Simulation summary

When neutral sulfur on the selenium site (site 1 of 2) in monoclinic Pt3TeS3Se2 (space group Cm) (relative to the pure elements, supercell of 27 atoms) is calculated with PET-MAD-S 1.6 (machine-learned potential) (remark: doubtful: it includes the strain energy of another functional's geometry), the defect formation energy is -0.07 eV.
We ran DFT-LDA on molybdenum at the tungsten position in C11b tungsten silicide (1-in-9 doping, with -3.6% equibiaxial strain parallel to (001)) and found that its density of electronic states g(E) within roughly 0.4 eV on either side of the Fermi level is 0.156 states/eV per atom.
We ran SCAN on copper at the magnesium position in geikielite (magnesium metatitanate) (1 out of 8) and found that its M_tot per cell is 1 μ_B and its largest atomic spin magnetic moment is 0.673 μ_B.
When a neutral Al vacancy in InAlS3 (space group R3c) (30-atom cell, from the pure elements) is calculated with rSCAN (remark: doubtful: it includes the strain energy of another functional's geometry), the defect formation energy is 6.43 eV.